DFT results

formula, space group, case, method, remark, result, experiment
tetragonal GaScNa2S4, "I-4, No. 82", -, r2SCAN+D3(BJ), doubtful, reciprocal of the direction-averaged inverse hole effective mass 3.167 m_e, -
In2O3, C2/m, -, r²SCAN, -, enthalpy of formation -1.8 eV atom⁻¹, "In2O3 (Ia-3): formation enthalpy -930.9 kJ/mol, or -1.93 eV/atom (298 K)"
trigonal Al2MgPt9, "P-3m1, No. 164", on the lattice of Pt9Al2Ga, r²SCAN, without LO-TO splitting, ω_max(Γ) 287 cm⁻¹, -
hexagonal Al3Pd2PtZr3, "P-62m, No. 189", -, LAK, -, mean density of states in a window of roughly ±0.2 eV centred on EF 0.624 states/eV per atom, -
CaAgBi, P63mc, -, LDA, without LO-TO splitting, ω_max(Γ) 206 cm⁻¹, -
monoclinic KHS, "P21/m, No. 11", -1.2% biaxial strain in the (001) plane, PBEsol+D3, -, elastic strain energy 0.995 meV per atom; direction-averaged in-plane stress σip (positive for tension) -0.535 GPa, -
tetragonal HfMgN2, "I41/amd, No. 141", +3.6% uniaxial strain along [100], PET-OMat-S (machine-learned potential), -, elastic strain energy 14.10 meV per atom; axial stress under uniaxial loading (tensile positive) 10.55 GPa, -
monoclinic ZnNaRbS2, "C2/c, No. 15", -, BEEF-vdW, -, lowest zone-centre optic mode frequency (negative when imaginary) 41.85 cm⁻¹, -
rhombohedral Ga3AsSe3Te3, "R3m, No. 160", -, r2SCAN+D3(BJ), -, density ρ 6.134 g cm⁻³; average nearest-neighbour interatomic distance 2.672 angstrom; lattice parameter a 3.836 angstrom; c-axis lattice parameter 57.59 angstrom; average nearest-neighbor distance at the 6-coordinate Ga site 2.711 angstrom, -
Pt4Pd3Au5, Cm, -, PET-OMAD-S (machine-learned potential), -, vt (polycrystal) 1.570 km/s; Debye temperature from elastic constants 211.6 K, -
tetragonal Al2SiSe, "I-42d, No. 122", -, LDA, -, enthalpy of formation -0.3 eV atom⁻¹, -
monoclinic GaSc2N3, "C2/c, No. 15", -, HSE, -, average nearest-neighbor distance at the 6-coordinate Ga site 2.184 angstrom, -